formula, symmetry, case, theory, remark, result
H-covered InN(000-1), -, "reaction Ga(C2H5)3(g) + H* → Ga(C2H5)2* + C2H6(g) (exchange with a surface group; the molecule's C atom bonds to the surface group's H atom, and the rest of the molecule stays on the surface) at a surface N atom, H on three top atoms in four, 1.30 nm² cell", rev-vdW-DF2//r2SCAN+rVV10, not checked against measurements, "surface reaction barrier from the adsorbed reactant, E_act 1.29 eV; ΔETS with reactants at infinite separation as reference -0.35 eV; reverse barrier height with respect to the products in their adsorbed state 0.75 eV"
single P-for-Cl substitution in a free-standing monolayer of beta-ZrNCl, -, -, HSE, "such sites, shapes and spins missed their lab check", "spin magnetic moment per supercell, charge state +2 0.0 μ_B; nearest-neighbor P–N distance in charge state +2 1.76 Å; net Bader charge of P in the +2 charge state 0.72 e; spin magnetic moment per supercell, charge state +1 1 μ_B; nearest-neighbor P–N distance in charge state +1 1.78 Å; net Bader charge of P in the +1 charge state 0.18 e"
c-boron nitride, -, "Mg–Mg defect pair (Mg(B)–Mg(B)), charge -1, spin 1/2, about C2v symmetry, nucleus: B with 4 N at 1.51 to 1.58 Å, 2.95 Å from the atom with the most spin, mean of 4 alike", DD-PBE0 on HSE06 geometries, -, ¹¹B isotropic HFCC -4.21 MHz; ¹¹B anisotropic hyperfine constant b (A∥ = a + 2b) 0.62 MHz; ¹¹B quadrupolar coupling constant CQ -0.49 MHz; ∫(ρ↑ − ρ↓) dV over the atom's Voronoi cell -0.003 electrons
SiO2/Si(001) stack (structure 3), -, O atom (bonded to 2 Si at 1.62 to 1.64 Å with an angle of 140°; 4.1 Å from the defect's centre; 0.6 Å into the amorphous SiO2 from the interface) at a Si vacancy with added H (charge -1; 3.0 Å into the Si from the interface) in a stack, PBEsol ΔSCF on HSE06 geometries, atoms' shifts narrowly missed their lab check; one small model of the interface; atoms move off their sites, O 1s binding energy shift with respect to the same atom without the defect -0.34 eV; ΔEB^initial(O 1s) vs. the same atom without the defect -0.32 eV; final-state contribution to the O 1s core-level shift relative to the same atom without the defect -0.02 eV
fluorite calcium fluoride, -, "H–vacancy defect pair (H(i)–V(Ca)), charge -1, C2v symmetry, local vibrational mode: the highest of 4, a bend or wag of H across its bonds to F and F", r²SCAN, -, Δω_harm (H→D at the defect) -396.8 1/cm; harmonic H/D frequency ratio with the defect's H replaced by D 1.387
amorphous Al2O3/amorphous InGa3Zn2O8 heterostructure, -, "O atom (bonded to 1 Ga at 1.95 Å, 1 W at 1.96 Å and 1 Zn at 2.00 Å; bonded to the added W; 1.6 Å into the amorphous InGa3Zn2O8 from the interface) at W on Ga's site with added H (charge +4; 2.5 Å into the amorphous InGa3Zn2O8 from the interface) in a stack", r2SCAN ΔSCF on HSE06 geometries, atoms' shifts narrowly missed their lab check; one small model of the interface; includes a wider rearrangement of the stack; an unsure alignment; a lower structure may be missing, O 1s binding energy shift with respect to the same atom without the defect 1.05 eV
OsAl, Pm-3m, He trapped at a vacancy of Al, PBEsol on rescaled r2SCAN geometries, "not checked against measurements; the lone vacancy reconstructs, with one Os atom moved from its own site to a site of Al", log10 of the vacancy concentration per host atom required to trap 50% of the He at 100 °C -43.7; log10 of the vacancy concentration per host atom required to trap 50% of the He at 400 °C -24.2; log10 of the vacancy concentration per host atom required to trap 50% of the He at 800 °C -15.1
amorphous oxide with a metal composition of In:Ga:Zn = 5:1:6, -, "In atom (bonded to 5 O; 3.93 Å from the defect) at an O vacancy (charge +2; the missing O was bonded to 1 In, 1 Ga and 2 Zn; nearest metals Zn at 1.9 Å, Zn at 2.2 Å, Ga at 2.4 Å, In at 2.6 Å and Zn at 3.1 Å)", r²SCAN, "such values missed their lab check, which had only other elements; a learned potential made the glass", ¹¹⁵In C_Q -282 MHz; electric-field-gradient (EFG) asymmetry η 0.42
amorphous oxide with a metal composition of In:Ga:Zn = 2:1:2, -, "O atom (bonded to 1 In, 1 Ga and 2 Zn; 2.49 Å from the defect) at an O vacancy (charge 0; the missing O was bonded to 2 In and 2 Ga; nearest metals In at 1.9 Å, Ga at 2.1 Å, Ga at 2.2 Å, In at 2.4 Å and Zn at 2.9 Å)", r²SCAN, "such values missed their lab check; a learned potential made the glass; it may ionize in a larger cell; the sign means little, as η is near 1", C_Q(¹⁷O) 2.46 MHz; electric-field-gradient (EFG) asymmetry η 0.99
Ru, Fm-3m, "in tension along [110], other stresses relaxed", r²SCAN, -, transverse strain along [001] at 1% tensile strain -0.5 %; transverse strain along [001] at 2.5% tensile strain -1.2 %
nickel diffusing along a symmetric Σ3 (112)[1-10] tilt boundary in FCC aluminum, -, -, GGA-PBEsol, the same calculation in r2SCAN missed its lab check, energy of Ni in the substitutional position above its ground-state configuration there 0.24 eV; energy of the Ni_Al–V_Al pair relative to the most stable Ni state there 0.55 eV; energy of the Ni interstitial/interstitialcy relative to the lowest-energy Ni configuration there 0.00 eV
IrSi, Pnma, "dissolved Ag, rich limits set by the pure elements or spontaneous vacancies, ignoring other compounds", PBEsol on r2SCAN geometries, not checked against measurements, "Q_int (equilibrium, Ir-rich, from the most stable site) 2.91 eV; Q_int (equilibrium, Si-rich, from the most stable site) 4.36 eV"
monoclinic zirconia, "P2_1/c, No. 14", "Sc–La defect pair (Sc(Zr)–La(Zr)), charge -1, spin 1/2, about C1 symmetry, nucleus: O with 3 Zr at 2.05 to 2.15 Å, 4.91 Å from the atom with the most spin", r2SCAN on HSE06 geometries, this charge is never the stable one; in a test radical the isotropic part was over 25% off the all-electron value, ¹⁷O isotropic hyperfine coupling constant -4.09 MHz; anisotropic ¹⁷O hyperfine coupling constant b (A∥ = a + 2b) -3.40 MHz
As_Mo defect in a free-standing 2H-MoS2 monolayer, -, -, r2SCAN+rVV10 with spin–orbit coupling, such values missed their lab check, E(+/0) - E_VBM 0.01 eV; E_CBM - E(+/0) 1.72 eV; (+1/0) transition level referenced to vacuum -6.11 eV; E(0/-) - E_VBM 0.89 eV; E_CBM - E(0/-) 0.84 eV; (0/-1) transition level referenced to vacuum -5.24 eV
"NMe3 adsorbed on Si(111), with one H on each top Si atom", -, "coverage 0.87 per nm², intact", r2SCAN+rVV10, -, net charge of the adsorbed species by Bader partitioning 0.00 e; adsorption-induced vacuum level shift -0.22 eV
HZO, "Pc, No. 7", "H–F defect pair (H(i)–F(O)), on the O site with 1 Hf + 2 Zr neighbours at a mean 2.11 Å, net spin 1 μB at charge -1 and 0 μB at charge -2", DD-r2SCAN, one charge is never the lowest (negative U), E(-/2-) - E_VBM 5.43 eV; E_CBM - E(-/2-) 0.90 eV
amorphous hydrogenated silicon with 10 at.% hydrogen content (simulated as H12Si108), -, "reaction Si-Si + H2S → Si-SH + H-Si of one molecule with one Si-Si bond, at one 2.29 Å bond picked as typical, with the attacked Si bonded to 1 H and 3 Si, and the leaving Si to 4 Si at angles of 103°, 113° and 123° to the bond", PBE0-D3(BJ) on r2SCAN+rVV10 geometries, "barely checked against measurements; a learned potential made the glass; probably about 0.2 eV too low, to judge by coupled cluster on molecules; the attacked bond doesn't fully break", barrier to reaction from the molecule's energetically most favourable state beside the bond 1.39 eV
gaseous Zr(CF3)Cl3, -, name: trichloro(trifluoromethyl)zirconium, binary-encounter-Bethe (BEB) theory on G0W0 levels//ωB97X-D3(BJ), not checked against measurements, peak total electron-impact ionisation cross-section 18.4 Å²; incident electron energy at maximum ionization cross section 83 eV
bare hexagonal La2O3(0001), -, "etch step Br2(g) → Br and Br, at the surface (Br2 breaking its Br-Br bond), 1.20 nm² cell", rev-vdW-DF2//r2SCAN+rVV10, not checked against measurements, reactant adsorption energy (negative if bound) -1.13 eV; ΔE_rxn from isolated reactants to product -0.93 eV
amorphous Ga-Zn oxide (Ga:Zn = 5:1), -, "H atom (neighbours Ga at 1.62 Å (which has 4 O), Ga at 1.80 Å (3 O); nearest O at 2.52 and 2.63 Å) at an O vacancy holding one H (charge 0; as H on metal; the missing O was bonded to 3 Ga and 1 Zn; nearest metals Ga at 1.6 Å, Ga at 1.9 Å, Ga at 2.0 Å, Zn at 2.6 Å and Ga at 3.5 Å)", HSE06 on r2SCAN geometries, a learned potential made the glass; this form is never the stable one in HSE06, local s spin magnetization inside the PAW sphere 0.029 electrons
cubic rhodium aluminide, "Pm-3m, No. 221", "Rh-site Ga (Ga(Rh)), rich limits set by the pure elements or spontaneous vacancies, ignoring other compounds", r²SCAN, not checked against measurements, "solution energy of Ga under Rh-rich conditions, relative to bulk Ga 3.19 eV; solution energy of Ga under Al-rich conditions, relative to bulk Ga 1.41 eV"
gaseous CoCp(CO)(SMe2), -, name: carbonyl(cyclopentadienyl)(dimethyl sulfide)cobalt, ωB97M-V without VV10//ωB97X-D3(BJ), a ground state's spin is unsure, net dipole moment 2.84 D
"NH2/NH-terminated β-Si3N4(0001) (6.0 NH2 nm⁻², 6.0 NH nm⁻²)", -, "band of the wag of CH2 bonded to C and Si (mixed with the bend of NH bonded to two Si; one mode per cell) at the reacting site after the step N-H* + Si(nPr)(OMe)3 → N-Si(nPr)(OMe)2* + MeOH, 1.5 nm² cell", GGA-PBEsol, such values missed their lab check in r2SCAN+rVV10; the product may have lower forms, harm. freq. 1168 1/cm
"step CH4* → CH3* + H* on CH3-precovered CoSi(100) (Co/Si termination, 6.8 CH3 nm⁻²)", -, 1.17 nm² cell, harmonic transition-state theory on RPBE//rev-vdW-DF2, -, "log₁₀ of the reaction probability per gas-surface collision at 300 °C, without blocking by the layer -16.2"